Computed values

| crystal | space group | system | theory | remark | result |
|---|---|---|---|---|---|
| the reaction MoO2Cl2(g) + 5/3 BH3(g) → Mo(s) + 2/3 BCl3(g) + BH2OH(g) + H2O(g) | - | - | r²SCAN+rVV10//rev-vdW-DF2 | this method missed its lab check, putting depositions too far uphill | reaction energy (electronic) -2.70 eV; free energy of reaction, ΔG_r, at 200 °C and a partial pressure of 1 bar for each gas -2.38 eV; free energy of reaction, ΔG_r, at 300 °C and a partial pressure of 1 bar for each gas -2.37 eV; free energy of reaction, ΔG_r, at 400 °C and a partial pressure of 1 bar for each gas -2.35 eV |
| monoclinic ZrO₂ | P2₁/c | point defect Mn_Zr, charge +1, spin 2, about C1 symmetry, nucleus: Zr with 7 O at 2.04 to 2.28 Å, 3.14 Å from the atom with the most spin | HSE06 | hardly checked against measurements for such a metal; the isotropic part is numerically unsure by about 3 MHz; the isotropic part lacks core polarization | zirconium-91 principal hyperfine coupling (smallest in magnitude) -2.79 MHz; zirconium-91 principal hyperfine coupling (intermediate in magnitude) -3.20 MHz; ⁹¹Zr principal hyperfine coupling constant of largest magnitude -4.48 MHz |
| amorphous InGaZnO₄ (a-InGaZnO₄) | - | O atom (bonded to 2 In and 1 Zn; 2.97 Å from the defect) at an O vacancy holding one H (charge -1; as H on metal; the missing O was bonded to 1 In, 2 Ga and 1 Zn; nearest metals Zn at 1.9 Å, Ga at 1.9 Å, In at 2.5 Å, Ga at 2.9 Å and Ga at 3.1 Å) | r2SCAN | such values missed their lab check; a learned potential made the glass; it may ionize in a larger cell; metals trap two of the electrons, and in HSE06 such forms are almost never as stable as charge +1; includes a lasting rearrangement of the glass | ¹⁷O quadrupole coupling C_Q (eQV_zz/h) 4.98 MHz; EFG tensor asymmetry 0.41 |
| a Si dangling bond (backed by one Ge, one O and one Si) near the interface of SiO2 on Si0.5Ge0.5(001) strained to Si | - | 0.7 Å into the Si0.5Ge0.5 from interface 2, total charge 0, reaction: Si-H + HF → Si-F + H2 | r²SCAN+rVV10 | one path at one site in one model; not checked against measurements | energy barrier from the initial state to the transition state 1.19 eV |
| (011̄2)-oriented InF₃ surface | - | ligand transfer F* + SiBr4 → Br* + SiFBr3, which hands Br to a top In atom (originally bonded to 6 F), 1.17 nm² cell | r²SCAN+rVV10 | this method missed its lab check on barriers | E_a from the adsorbed state 0.28 eV; energy of the TS referenced to the separated reactants -0.23 eV; backward barrier from the adsorbed product state 1.07 eV |
| Ge(100)-(2×1) saturated with coadsorbed OH and H (one of each per dimer, OH in a same-side arrangement along the row) | - | etch step (*Ge)2(*GeH)Ge(OH) + HCl(g) → (*Ge)2GeCl(OH) + *GeH2 (HCl breaking the Ge-Ge dimer bond), at the Ge that starts bonded to O at 1.80, Ge at 2.44, Ge at 2.45 and Ge at 2.51 Å, whose 2.51 Å bond breaks, 1.28 nm² cell | HSE06-D3(BJ)//r²SCAN+rVV10 with a ωB97M-V cluster correction | r2SCAN+rVV10 missed its lab check on barriers; a higher saddle may lie on the way; a lower path may exist | ΔE‡ measured from the separated reactants 1.19 eV; backward activation energy E_a,b 1.92 eV |
| Rh(111) (clean) | - | band of the Mo-F stretch of F bonded to Mo and Rh (mixed with the skeletal bend at Rh bonded to F and 9 Rh; the lower in wavenumber of 2 such; one mode per cell) at the reacting site after the step MoF6 → MoF5* + F*, 1.0 nm² cell | r²SCAN+rVV10 | such values missed their lab check in r2SCAN+rVV10; the product may have lower forms | ω_harm 409 1/cm |
| O on C's site near the interface of SiO2 on the polar faces of 4H-SiC | - | 3.6 Å into the 4H-SiC from interface 2, the C face, (000-1), of 4H-SiC against SiO2, at a site bonded to 4 Si | r2SCAN | one site in one model; shallow levels aren't counted | thermodynamically stable charge state with E_F at the 4H-SiC valence band maximum 2 e; q(E_F = E_C), 4H-SiC 0.00 e |
| C | Fd-3m | Co on C's site, charge -1, spin 1, about C3v symmetry, nucleus: C with 4 C at 1.52 to 1.55 Å, 3.91 Å from the atom with the most spin, mean of 6 alike | r²SCAN on HSE06 geometries | - | Voronoi atomic spin population ρ 0.021 electrons |
| rutile GeO2 | P42/mnm | C on O's site, charge -1, 1 unpaired electron | r2SCAN | - | minimum principal value of the onsite force-constant tensor Φ_ii of the carbon atom 7.9 eV/Å²; on-site force constant of C along the intermediate principal axis 29.1 eV/Å²; largest eigenvalue of the on-site force-constant matrix of C 44.1 eV/Å² |
| non-crystalline HfOF₂ | - | reaction Hf* + 4 F* + pyridine(g) → Hf vacancy + HfF4(py)(g) (py = pyridine) at a top Hf atom (originally bonded to 6 F), 1.39 nm² cell | r²SCAN+rVV10 | not checked against measurements; one site of one small amorphous model | overall ΔE per removed atom 1.75 eV |
| Cu | Fm-3m | randomly placed Zr atoms on Cu sites, 2.9 per 100 lattice sites, atoms at rest, averaged over directions | LDA + Kubo-Greenwood on PBEsol geometries | - | residual resistivity ρ_0 30.0 micro-ohm cm; residual electrical resistivity normalized by defect concentration 10 μΩ cm per % of sites |
| hydroxylated α-Al2O3(0001), with 15.3 bridging OH per nm² | - | band of the antisymmetric Si-C stretch of CH3 bonded to Si (mixed with the Al-O stretch of OH bonded to two Al; 2 modes per cell) at the reacting site before the step O-SiMe3* + Al2Me6 → O-Al2Me5* + SiMe4 (earlier: SiMe3(NMe2) binds at O-H and loses NMe2 as HNMe2), 1.4 nm² cell | rev-vdW-DF2 | such values missed their lab check in r2SCAN+rVV10 | intensity-weighted mean harmonic frequency 648 1/cm |
| the reaction Cu(CF3C(O)CC(CF3)O)(cod)* → Cu(cod)* + CF3C(O)CC(CF3)O* on Al/Cu-terminated θ-CuAl2(101) | - | cod: 1,5-cyclooctadiene | r²SCAN+rVV10//rev-vdW-DF2 | the same calculation in rev-vdW-DF2 missed its lab check; the saddle has no imaginary mode on a rigid slab | reaction barrier measured from the adsorbed reactant 0.24 eV |
| amorphous Ga-Zn oxide (Ga:Zn = 1:1) | - | O atom (bonded to 2 Ga and 1 Zn; 3.81 Å from the defect) at interstitial H (charge -1; as a hydroxyl; nearest metals Ga at 2.5 Å, Zn at 2.6 Å, Zn at 2.7 Å, Ga at 2.7 Å and Ga at 3.6 Å) | r2SCAN | not checked against measurements; a learned potential made the glass; metals trap two of the electrons; includes a lasting rearrangement of the glass; without the cell's charged background, about 0.2 eV higher per unit of positive charge; with the core hole its sign may differ | O 1s XPS binding energy shift (initial-state approximation) referenced to the mean of all O sites in the defect-free film -0.28 eV; O 1s binding energy shift in the initial-state approximation, relative to the same atom without the defect -0.46 eV |
| non-crystalline HfSiO₄ | - | reaction Si-O + CH3OH → Si-OCH3 + H-O of one molecule with one Si-O bond, at one 1.6 Å bond picked for a low transition state, with the attacked Si bonded to 4 O, and the leaving O to 2 Si at an angle of 130° to the bond | rev-vdW-DF2 on r²SCAN+rVV10 geometries | the same calculation in r2SCAN+rVV10 missed its lab check on reaction energies; a learned potential made the glass; the search is unsure in glasses with a metal; the molecule splits at another bond first; the attacked bond doesn't fully break | ΔE_r with respect to the isolated gas molecule and the empty glass host (exothermic if < 0) -0.54 eV |
| sixfold-coordinated site on the α-AlF₃ (011̄2) surface | - | reaction Al(OiPr)3* → Al vacancy + Al(OiPr)3(g) at a top Al atom (originally bonded to 6 F), 1.92 nm² cell | ωB97M-V//r²SCAN+rVV10 | not checked against measurements; a state may be metastable | desorption energy of the etching product 5.59 eV |
| Co(0001) (clean surface) | - | Cl atom (bonded to Ta) of intact adsorbed TaCl5, coverage 1.19 per nm² | r²SCAN on r²SCAN+rVV10 geometries | - | initial-state Bader charge of Cl (no core hole) -0.56 e |
| freestanding (111)-oriented HfO₂ thin film 6 cation layers thick, cut from the ferroelectric orthorhombic Pca2_1 phase | - | polar axis c, with 1 × (OH⁻ added on the positive face and H⁺ added on the negative face), doped with 1 Al for Hf and 1 interstitial H per 45 Å² cell, dopants in the outermost cation layer at the polarization's negative face | r²SCAN on r²SCAN+rVV10 geometries | not checked against measurements; includes a lasting rearrangement of the host | solution energy E_sol of Al from corundum and H₂O, with release of monoclinic HfO₂ -0.185 eV per Al |
| OH-terminated α-cristobalite SiO₂(101) with 4.9 single Si-OH groups per nm² | - | band of the bend of OH bonded to Si (mixed with the Si-O stretch of OH bonded to Si; 3 modes per cell) at the reacting site after the step Al-O-H* + HfCl4 → Al-O-HfCl3* + HCl (earlier: AlMe3 monomer binds at O-H and loses Me as CH4, then H2O replaces the grafted group's Me with OH, releasing CH4 (twice)), 1.6 nm² cell | r²SCAN+rVV10 | not checked against measurements; the product may have lower forms | infrared band strength per cell for out-of-plane polarisation 210 km/mol |
| SiH₄ on Si-terminated tetragonal WSi₂(112) in the presence of preadsorbed tungsten (18.5 × 10¹⁴ atoms/cm²) | - | 1.24 nm² cell | RPBE//rev-vdW-DF2 | the same calculation in rev-vdW-DF2 missed its lab check on clean surfaces; an adsorbed state may be short-lived; it may split as it lands; the layer is metastable; it binds differently on the clean surface | shift in adsorption energy vs. the clean surface (positive if weaker) -2.40 eV |
| bromellite (BeO) | - | (Hᵢ–F_O) defect complex, charge -2, Cs symmetry, atom: the defect's H, with 3 Be as neighbours | r2SCAN | - | on-site IFC along the stiffest principal axis (rest of the lattice fixed) 15.2 eV/Å²; on-site force constant along the intermediate principal axis (all other atoms fixed) 13.6 eV/Å²; lowest eigenvalue of the single-atom Hessian (all other atoms frozen) 9.80 eV/Å²; ΔZPE (H − D, harmonic approximation) 100 meV |
| YF₃(010) with a single YF₃ unit added | - | reaction Y(acac)2* + F* → YF(acac)2(g) at the added Y atom (originally bonded to 6 F), 1.66 nm² cell | RPBE//r²SCAN+rVV10 | not checked against measurements | desorption energy of the etching product -0.25 eV |
| InP | - | point defect Ru_In, net spin 0 μB at charge +1 and 1 μB at charge 0 | r²SCAN + one-dimensional multiphonon theory with HSE06 coupling | from an extrapolated curve; other routes probably dominate; such values missed their lab check badly, and real capture can be far faster | σ_n(T = 300 K) for direct multiphonon capture of an electron at a defect of charge +1 5.6e-17 cm² |
| Ir(111)/Pca2_1-Hf₀.₅Zr₀.₅O₂(111)/Ir(111) junction in short circuit | - | 6 cation planes thick, ordered alloy, fcc Ir strained to fit the film, abrupt single-domain model, polarization counted from cubic fluorite, with 1/2 O added and 1/2 H added for each outermost cation at its top interface, polarized away from the top interface, at the interface that the polarization points toward | r²SCAN+rVV10 | not checked against measurements | interfacial Hf–Ir contact density (Hf in the film, Ir in the electrode) 13.3 per nm²; min. contact length (film Hf to electrode Ir) 2.96 angstrom; mean contact distance d(Hf_film–Ir_electrode) 3.29 angstrom |
| rutile cell of 16 TiO₂ formula units in which 1 In and 1 Sb occupy Ti sites | - | lowest arrangement found, stress-free, space group Fmm2, the ideal rutile cell's axes a ≤ b | LDA | the same calculation in PBEsol on the r2SCAN+rVV10 structure missed its lab check; the rutile cell can't hold a distortion that may lower it | ε_∞ along a 6.88; optical dielectric constant along the b axis 6.88; optical dielectric constant along the c axis 8.06 |
| the reaction Ru(PhEt)(chd)* → Ru(cyclo[C(CH2CH2)CHCHCHCHCH])(chd)* + H* on Ru(10-15) precovered with 5.9 NH per nm² | - | 1.69 nm² cell, PhEt: ethylbenzene, chd: 1,3-cyclohexadiene | harmonic transition-state theory on optB88-vdW//rev-vdW-DF2 | the same calculation in rev-vdW-DF2 missed its lab check on clean surfaces' barriers; the layer rearranges into a higher form than its reference, and a lower one may exist; the search may have missed a lower arrangement of the layer; may be too fast, as any rise to the separated fragments isn't counted | log10 of the reactive sticking probability at 300 °C, assuming no blocking by the layer 0.0 |
| gas-phase addition Mo((CH3)3CN)2(N(CH3)2)2 + BH3 → MoH(BH2NC(CH3)3)((CH3)3CN)(N(CH3)2)2 | - | - | PW6B95-D3(BJ)//ωB97X-D3(BJ) | not checked against measurements; a species has a lower, rearranged form | ΔH_rxn at 298 K -95.6 kJ mol⁻¹ |
| polar orthorhombic (Pca21) ZrO₂ with Gd on 12.5% of the cation sites and F on 6.25% of the anion sites | - | stress-free, one quasi-random Zr28Gd4O60F4 cell, uniform polarization reversal through the tetragonal structure | HSE06 on r²SCAN+rVV10 geometries | the tetragonal structure is distorted; 4f levels left out | calculated E_gap (at the transition state) 5.59 eV |
| atomic Br adsorbed on Sc/Si-terminated ScSi(010) (axes c < a < b) | - | - | detailed balance with unit sticking on rev-vdW-DF2 | this method missed its lab check on binding energies | lg(k_des/s⁻¹) at T = 200 °C -32.2; lg(k_des/s⁻¹) at T = 300 °C -24.1; lg(k_des/s⁻¹) at T = 400 °C -18.5 |
| Zn_5 cluster on the clean RuO₂(110) surface | - | unreacted with the surface | PBEsol | the same calculation in r2SCAN+rVV10 missed its lab check; the slab's magnetism may be an artefact | heaped or upright form energy, taken relative to the flat-lying form 0.18 eV |
| amorphous mixed oxide of indium, gallium and zinc in the atomic proportions 1:2:1 | - | O atom (bonded to 2 In and 1 Ga; 3.11 Å from the defect) at interstitial H (charge -1; as a hydroxyl; nearest metals Ga at 2.3 Å, Ga at 2.3 Å, Zn at 2.8 Å, Zn at 3.0 Å and In at 3.0 Å) | r2SCAN | such values missed their lab check; a learned potential made the glass; metals trap two of the electrons, and in HSE06 such forms are almost never as stable as charge +1; includes a lasting rearrangement of the glass | ¹⁷O quadrupole coupling C_Q (eQV_zz/h) 3.83 MHz; EFG tensor asymmetry 0.30 |